Computed values

With DFT-HSE06, we obtain for the (100) surface of In3PAsSb [Imm2] (10.9 Å film) an EA of 3.84 eV.

With DFT-PBE, we obtain for a (11-20)-oriented Cu2 In1 O4 Sc1 surface [P-3m1, no. 164] (slab thickness = 6.6 Å) an EA of 4.06 eV.

Calculations on a (11-20)-oriented ordered InP0.5Sb0.5 surface [R3m, no. 160] (slab thickness = 6.6 Å) with PBEsol+D3(BJ) yield an EA of 4.50 eV.

Calculations on a two-dimensional crystal of indium monoselenide with DFT-PBEsol yield an EA of 4.33 eV.

With DFT-HSE06, we obtain for a two-dimensional crystal of tungsten disulphide an EA of 3.58 eV.

With HSE06@PBE, we obtain for a (010)-oriented monoclinic hafnia surface [P2_1/c, no. 14] (slab thickness = 5.2 Å) an EA of 1.63 eV. Measurements on HfO2 (phase not stated) find an electron affinity of 2.5 eV.

With DFT (LDA), we obtain for a (100)-oriented lithium gallium sulfide surface [Pmn2_1, no. 31] (slab thickness = 17.1 Å) an EA of 4.01 eV.

Calculations on a (101)-oriented Bi1 La1 O1 Se2 surface [P4/nmm, no. 129] (slab thickness = 7.9 Å) with PBE+D3(BJ) yield an EA of 4.18 eV.

With DFT (LDA), we obtain for a two-dimensional crystal of Bi2 Ge1 Te4 [R3m, no. 160] (1-layer) (remark: doubtful) an EA of 5.01 eV.

With DFT-PBEsol, we obtain for a (0001)-oriented α-quartz-type carbon dioxide surface (slab thickness = 6.1 Å) an EA of 4.20 eV.

Calculations on a film with its surfaces parallel to the (0001) planes of silicon dioxide (approximately 7 Å thick) with HSE06@PBE yield an EA of 4.42 eV.

Calculations on a two-dimensional crystal of Mo1 S1 Se1 [Pnma, no. 62] (4-layer stack) with DFT (LDA) yield an EA of 4.40 eV.

With DFT-r2SCAN, we obtain for a (010)-oriented S3 Ta1 Tl1 surface [Pnma, no. 62] (slab thickness = 3.5 Å) an EA of 5.01 eV.

With HSE06@PBE, we obtain for a two-dimensional crystal of bismuth trichloride an EA of 4.08 eV.

Calculations on a (11-20)-oriented ordered Si0.5Sn0.5 surface [P3m1, no. 156] (hydrogen-terminated film, 4.3 Å thick) with DFT (LDA) yield an EA of 3.25 eV.

Calculations on a two-dimensional crystal of Mg1 Sb1 Se3 with PBE+D3 yield an EA of 4.89 eV.

With DFT-r2SCAN, we obtain for a (11-20)-oriented ferroelectric LN surface [R3c, no. 161] (slab thickness = 5.2 Å) an EA of 3.34 eV. When LiNbO3 (R3c) is measured, the electron affinity is 1.5 eV.

Calculations on a two-dimensional crystal of ordered GeS0.5Se0.5 [Pmc2_1, no. 26] (1-layer) with DFT (LDA) yield an EA of 3.67 eV.

Calculations on a (010)-oriented α′-gallium sesquisulfide surface [Cc, no. 9] (slab thickness = 12.8 Å) with DFT (LDA) yield an EA of 4.40 eV.

Calculations on a (100)-oriented zirconium dioxide surface [P4_2/nmc, no. 137] (slab thickness = 7.2 Å) with DFT (LDA) yield an EA of 2.82 eV. Experiment gives ZrO2 (phase not stated) an electron affinity of 2.4 eV.

Calculations on a two-dimensional crystal of indium monosulfide [P6_3/mmc, no. 194] (1-layer) with HSEsol yield an EA of 4.25 eV.

Calculations on a (110)-oriented F1 H3 Na4 surface [P4/mmm, no. 123] (slab thickness = 7.1 Å) with DFT-PBEsol yield an EA of 0.77 eV.

With DFT-PBEsol, we obtain for a (100)-oriented Na1 P1 Zn1 surface [P4/nmm, no. 129] (slab thickness = 6.0 Å) an EA of 3.40 eV.

With PW91, we obtain for a (11-20)-oriented ordered Cd0.5Zn0.5Se surface [P3m1, no. 156] (slab thickness = 8.3 Å) an EA of 4.05 eV.

With DFT-PBEsol, we obtain for a (11-20)-oriented Br1 K1 O3 surface [R3m, no. 160] (slab thickness = 15.1 Å) an EA of 2.37 eV.

With DFT-PBEsol, we obtain for a (0001)-oriented alpha-gallium(III) oxide surface (slab thickness = 9.0 Å) an EA of 4.06 eV. When Ga2O3 (C2/m) is measured, the electron affinity is 4 eV.

Calculations on a (110)-oriented aluminum nitride surface [F-43m, no. 216] (slab thickness = 6.2 Å) with DFT-PBE yield an EA of 3.15 eV. Measurements on AlN (phase not stated) find an electron affinity of 1.9 eV (clean surface, approximate).

With DFT-r2SCAN, we obtain for the (010) surface of Ag3In2BiO6 [C2/m] (10.2 Å film) an EA of 3.34 eV.

Calculations on a (11-20)-oriented Cd1 Se1 Te1 Zn1 surface [R3m, no. 160] (slab thickness = 6.6 Å) with HSE06@PBE yield an EA of 3.72 eV.

Calculations on a (11-20)-oriented Al2 N1 P1 surface [P3m1, no. 156] (slab thickness = 15.7 Å) with r²SCAN+D4 yield an EA of 4.23 eV.

Calculations on a (110)-oriented zinc telluride surface (slab thickness = 6.6 Å) with HSE06@PBE yield an EA of 3.35 eV. In the lab, ZnTe (cubic, F-43m) shows an electron affinity of 3.53 eV (298 K).

Calculations on the (010) surface of Si3GeSn2 [Cm] (8.2 Å film, hydrogen-capped) with DFT-PBE yield an EA of 3.63 eV.